formula  system  theory  remark  classical activation energy for hole capture at charge -1, from the CC diagram [eV]
α-alumina  C_Al defect, total magnetic moment 1 μB for q = 0 and 0 μB for q = -1  r²SCAN  it has rearranged away from the named sites; from an extrapolated curve; such barriers missed their lab check, and real ones can be far lower  0.47
diamond cubic silicon  B_Si-Si_i complex, total magnetic moment 1 μB for q = 0 and 0 μB for q = -1  HISS  one charge is never the lowest (negative U); from an extrapolated curve; such barriers missed their lab check, and real ones can be far lower  0.64